Simulation summary

r2SCAN predicts that a Zn atom (bonded to 4 O; to 5 O without the defect; 2.31 Å from the defect) at an O vacancy (charge 0; the missing O was bonded to 2 In and 1 Zn; nearest metals In at 2.0 Å, Zn at 2.3 Å, In at 2.6 Å, Zn at 2.6 Å and In at 3.0 Å) in amorphous InGaZnO_x (In/Ga/Zn molar ratio 2/1/3) (remark: not checked against measurements; a learned potential made the glass; it may ionize in a larger cell; with the core hole its sign may differ) has an initial-state Zn 1s binding-energy shift (relative to its element's mean in the defect-free film) of 0.89 eV and an initial-state Zn 1s binding-energy shift (relative to the same atom without the defect) of 0.48 eV. harmonic transition-state theory on r2SCAN+rVV10//rev-vdW-DF2 predicts that CHNH$_2$* → CNH$_2$* + H*, Al/Cu-terminated η2-CuAl(001), axes b < c < a (remark: the same calculation in rev-vdW-DF2 missed its lab check on barriers) has a log10 of the forward rate constant in s⁻¹ (200 °C) of -1.9, a log10 of the forward rate constant in s⁻¹ (300 °C) of 0.9, a log10 of the forward rate constant in s⁻¹ (400 °C) of 2.9 and a log10 of the backward rate constant in s⁻¹ (300 °C, per site at unit coverages) of 8.1. rev-vdW-DF2 gives an ordered monolayer of the phosphonic acid C12H27O3P (R-PO(OH)2 → RPO3H* + ½ H2, R = dodecyl) on clean Pt(111) single-crystal surface (surface density 4.28 molecules per nm², 2 in each cell) (remark: not checked against measurements) a reaction energy per molecule (from the uncoated surface and the gas, negative if favourable) of -1.69 eV, a reaction energy per area (from the uncoated surface and the gas, negative if favourable) of -7.3 eV/nm² and a work function of the uncoated surface of 5.99 eV. RPBE on rescaled r2SCAN geometries gives the Mg_Mo-N_i pair in molybdenum (Im$\bar{3}$m) (cell with 108 lattice sites, defect–defect distance 3.51 Å, 2 bridging host atoms, N 6-fold coordinated to Mo) (remark: not checked against measurements; the interaction reaches far, so further shells and periodic images may matter) a binding energy (positive if they attract) of 0.232 eV. optB88-vdW//rev-vdW-DF2 predicts that adsorbed Al(C$_2$H$_5$)Cl$_2$ on Al-terminated Ni$_2$Al$_3$(10$\bar{1}$1) (remark: the same calculation in rev-vdW-DF2 missed its lab check) has an adsorption energy (negative if bound) of -2.51 eV and a formation energy (against Al(s), CH4(g), HCl(g) and H2(g)) of -3.51 eV. HSE06 on r2SCAN geometries predicts that an O atom (bonded to 4 In at 2.11 to 2.23 Å) in amorphous form of In$_2$O$_3$ (no defects, quench #5) (remark: such values missed their lab check; a learned potential made the glass) has a quadrupole coupling C_Q of ¹⁷O of -2.76 MHz. HSE06 on r2SCAN geometries gives the recoil ejection of F from the surface of HF-modified Ge(100) (4.7 HF nm⁻² added to the bare p(2×2) buckled-dimer surface) (primary knock-on atom F in the topmost position, 1 F–Ge bond to the slab, directed along the normal toward vacuum, 1.28 nm² cell, 0 K) (remark: the same calculation in r2SCAN missed its lab check on differences between elements' cohesive energies) a frozen-atom removal energy (to take neutral F far away with every atom frozen) of 5.01 eV. r2SCAN gives an In atom (with a share of the trapped electrons; neighbours O at 2.17, 2.18, 2.50 and 2.53 Å; nearest metal Zn at 2.66 Å; 1.79 Å from the defect) at an O vacancy holding one H (charge -1; as H on metal; the missing O was bonded to 1 In and 3 Zn; nearest metals Zn at 1.7 Å, In at 1.8 Å, Zn at 2.2 Å, Zn at 2.5 Å and Zn at 3.5 Å) in amorphous InGaZnO_x (In/Ga/Zn molar ratio 1/1/2) (remark: a learned potential made the glass; it may ionize in a larger cell; metals trap two of the electrons, and in HSE06 such forms are almost never as stable as charge +1) a gain of s electrons in the atom's sphere (relative to the same atom without the defect) of 0.27. r2SCAN gives migration of the P interstitial in titanium disilicide (Cmcm) (P substitutional on a Si site by kick-out in the ground state, highest saddle of [001] migration, P coordinated by 4 Si + 4 Ti, host Si atoms off their lattice sites) a vibrational energy ħω of P in the fixed host (lower of two modes across the path) of 39 meV and a vibrational energy ħω of P in the fixed host (higher of two modes across the path) of 54 meV. RPBE//rev-vdW-DF2 gives the reaction Rh(Me-amd)(CO)2* + H* → Rh(CO)2* + HMe-amd* on Rh(111) precovered with 10.2 H per nm² (1.57 nm² cell, HMe-amd: N,N'-dimethylacetamidine, Me-amd: N,N'-dimethylacetamidinate) (remark: the barrier may be far too high, as the path may not begin at the reactant's lowest pose; DFT didn't follow the whole path; the clean surface's cell may differ in width) an energy of the transition state less that on the clean surface, both relative to the gas of 0.47 eV. r2SCAN with HSE06 band edges predicts that a S dopant on a N site in silicon carbodiimide nitride (Aea2) (substitutional site 8b, coordination number 1 with C ligands, mean bond length at the site 1.21 Å) (remark: the carriers may be the host's own; a charge may not be stable; this method missed its lab check) has a lowest stable charge of -2 e. r2SCAN predicts that a Ga atom (with a share of the trapped electrons; neighbours O at 1.93, 1.96 and 2.00 Å; nearest metal In at 2.80 Å; 1.57 Å from the defect) at an O vacancy (charge 0; the missing O was bonded to 3 In and 1 Ga; nearest metals Ga at 1.6 Å, In at 2.1 Å, In at 2.6 Å, In at 2.6 Å and Ga at 3.6 Å) in amorphous ternary oxide containing indium and gallium in a mole ratio of 1 to 1 (remark: not checked against measurements; a learned potential made the glass; with the core hole its sign may differ) has an initial-state Ga 1s binding-energy shift (relative to its element's mean in the defect-free film) of 0.47 eV and an initial-state Ga 1s binding-energy shift (relative to the same atom without the defect) of -0.13 eV. HISS predicts that a Ge dangling bond with two Ge and one Si back-bond near the SiO$_2$/Si$_{0.25}$Ge$_{0.75}$(001) interface, the Si$_{0.25}$Ge$_{0.75}$ relaxed (0.5 Å into the Si0.25Ge0.75 from interface 2, total charge 0, reaction: Ge-H + H2O → Ge-OH + H2) (remark: one path at one site in one model; the products have a lower arrangement; not checked against measurements) has an energy of the final state relative to the neutral passivated site alone and H2O in the gas of 0.99 eV. HSE06 predicts that F on O's site next to Ti on Hf's site in monoclinic HfO2 (P21/c) (on the O site with 3 Hf neighbours at a mean 2.08 Å, net spin 1 μB at charge 0 and 2 μB at charge -1) (remark: such values missed their lab check) has a relaxation energy (charge 0, from the geometry of charge -1) of 0.98 eV, a Huang Rhys factor (charge 0, from the geometry of charge -1) of 16, an effective phonon energy (charge 0, along the 0/-1 configuration coordinate) of 54 meV, a relaxation energy (charge -1, from the geometry of charge 0) of 0.90 eV, a Huang Rhys factor (charge -1, from the geometry of charge 0) of 16 and an effective phonon energy (charge -1, along the 0/-1 configuration coordinate) of 50 meV. HSE06 gives V_O–2F complex near the interface of a-SiO$_2$ on a-InGaZnO$_4$ (distance from interface 1 into the amorphous InGaZnO$_4$: 6.4 Å) (remark: one site in one model; a nearby site is lower; a lower state of another sort isn't counted; a lower structure may be missing; not checked against measurements) a binding energy (positive if bound) relative to 2 separate atoms of interstitial F 5.1 Å into the amorphous InGaZnO4 (Fermi level at the VBM of amorphous InGaZnO4) of 2.74 eV and a binding energy (positive if bound) relative to 2 separate atoms of interstitial F 5.1 Å into the amorphous InGaZnO4 (Fermi level at mid-gap of amorphous InGaZnO4) of 2.74 eV. r2SCAN+rVV10//rev-vdW-DF2 gives the reaction CH3OH* → CH2OH* + H* on Ir(111) precovered with 1.9 (MeCp) per nm² (1.61 nm² cell) (remark: the same calculation in rev-vdW-DF2 missed its lab check on clean surfaces' barriers) an activation barrier from the adsorbed reactant of 0.68 eV and a reverse activation barrier from the separately adsorbed products of 0.97 eV. r2SCAN gives an O atom (bonded to 2 Ga at 1.80 to 1.99 Å) in amorphous In-Ga oxide (In:Ga = 1:2) (defect-free, quenched sample 5) (remark: such values missed their lab check; a learned potential made the glass) a quadrupole coupling C_Q of ¹⁷O of 5.67 MHz and a field-gradient asymmetry η of 0.59. r2SCAN gives an O atom (bonded to 3 Ga; 2.80 Å from the defect) at an O vacancy (charge 0; the missing O was bonded to 1 In and 2 Ga; nearest metals Ga at 1.4 Å, In at 2.0 Å, Ga at 2.7 Å, Ga at 2.9 Å and Ga at 3.3 Å) in amorphous ternary oxide containing indium and gallium in a mole ratio of 1 to 5 (remark: such values missed their lab check; a learned potential made the glass) a quadrupole coupling C_Q of ¹⁷O of 4.12 MHz and a field-gradient asymmetry η of 0.07. r2SCAN ΔSCF on r2SCAN+rVV10 geometries predicts that a C atom (bonded to 3 H and C) of intact adsorbed Si(nPr)Cl3 on ($\bar{1}$11)-oriented monoclinic ZrO$_2$ after surface hydroxylation (4.5 × 10¹⁴ OH/cm² in bridging sites) (adsorbate coverage of 0.75 per nm²) (remark: its lab check passed, but had no case like this; partly dissociated, with a bond stretched by over 18%; at best metastable, as a reacted form is lower; a bond of the surface opens) has a core-level C 1s binding energy (from the vacuum level of the adsorbate-free surface, calibrated to one measured line) of 289.28 eV. ωB97M-V/SMD//B3LYP-D4 predicts that the intermediate in the aqueous cleavage of the Si-Si bond of Si(SiH3)F2-SiH3 (a cluster model of silicon) by F⁻ (no further explicit waters, etchant at 1 mol/L, associative path; at this point: adduct) has a Si-Si Wiberg bond order (bond to the leaving group) of 0.91, an intrinsic atomic orbital charge on the central Si of 1.25 e and an intrinsic atomic orbital charge on the leaving Si of 0.29 e. RPBE//rev-vdW-DF2 predicts that the reaction SiH4* + Cl* → SiH3* + HCl* on Si-terminated Mo3Si(110) precovered with 8.9 Cl per nm² (1.35 nm² cell) (remark: not checked against measurements; the layer rearranges into a higher form than its reference, and a lower one may exist) has a reaction energy (each species adsorbed separately) of 0.61 eV. r2SCAN with half a core hole predicts that an O atom (neighbours In at 2.08 Å (which has 5 O), In at 2.09 Å (5 O), In at 2.19 Å (5 O), In at 2.39 Å (6 O)) in amorphous InGaZnO_x (In/Ga/Zn molar ratio 10/1/1) (pristine structure from quench run 5, 1 eV line broadening, absolute energy scale set by the measured peak of ZnO) (remark: such values missed their lab check; a learned potential made the glass) has an onset of the O K-edge absorption (where the cross-section reaches 0.25 Mb) of 531.59 eV, a centroid of the O K-edge absorption (over 528 to 548 eV) of 538.35 eV, a peak energy of the O K-edge absorption (1st of 3 peaks) of 533.5 eV, a peak energy of the O K-edge absorption (2nd of 3 peaks) of 537.4 eV and a peak energy of the O K-edge absorption (3rd of 3 peaks) of 547.1 eV. DD-PBE0 on HSE06 geometries predicts that a Ca dopant on an Al site neighboring a Sc dopant on an Al site in w-aluminum nitride (spin-1/2 center with charge 0 and roughly C1 symmetry) has a net spin on all the Al atoms of 0.00 electrons, a net spin on all the Ca atoms of 0.05 electrons, a net spin on all the N atoms of 0.96 electrons and a net spin on all the Sc atoms of 0.00 electrons. binary-encounter-Bethe (BEB) theory on G0W0 levels//ωB97X-D3(BJ) predicts that gaseous SiCl3(NH2) (name: aminotrichlorosilane) (remark: not checked against measurements) has a total electron-impact ionization cross section at 100 eV of 14.7 Å², a total electron-impact ionization cross section at 200 eV of 11.4 Å², a total electron-impact ionization cross section at 500 eV of 6.54 Å² and a total electron-impact ionization cross section at 1000 eV of 3.92 Å².